Computed values

(110) NiSn surface [#62], 9.6 Å thick
functional: r2SCAN+rVV10
specific surface energy: 1.67 J/m2

(110) GaSb-I surface, 4.3 Å thick
functional: LAK
remark: doubtful: it includes the strain energy of another functional's geometry
specific surface energy: 0.43 J/m2

monoclinic HfO2 [P21/c], (001) surface, 10.3 Å film
functional: DFT (LDA)
remark: doubtful: it includes the strain energy of another functional's geometry
specific surface energy: 1.97 J/m2

(100) NiZnAl4 surface [#97], 9.1 Å thick
functional: DFT-r2SCAN
specific surface energy: 1.19 J/m2

(110) CaF2-type CoSi2 surface, 5.6 Å thick
functional: DFT-PBEsol
specific surface energy: 1.96 J/m2

ZrTiN2 [C2/m], (100) surface, 20.0 Å film
functional: DFT-PBE
specific surface energy: 1.26 J/m2

(100) θ-Al2O3 surface [#12], 22.9 Å thick
functional: DFT-PBEsol
specific surface energy: 0.76 J/m2
lab value: Al2O3 (phase not stated): mean surface energy = 0.905 J/m² (face)

(110) TiO2-B surface, 7.1 Å thick
functional: PET-MAD-S 1.6 (machine-learned potential)
specific surface energy: 0.73 J/m2
lab value: TiO2 (rutile, P42/mnm): mean surface energy = 2.2 J/m² (surface enthalpy)

rutile VO2 [P42/mnm], (001) surface, 7.1 Å film
functional: DFT (LDA)
remark: doubtful: it includes the strain energy of another functional's geometry
specific surface energy: 1.57 J/m2

(11-20) CdInAlO4 surface [#160], 6.6 Å thick
functional: MACE-MPA-0 (machine-learned potential)
specific surface energy: 0.78 J/m2

(0001) hexagonal MoSi2 surface, 4.4 Å thick
functional: DFT-PBE
specific surface energy: 2.05 J/m2

(001) Ta2NbSi6 surface [#21], 19.7 Å thick
functional: DFT-PBEsol
specific surface energy: 2.65 J/m2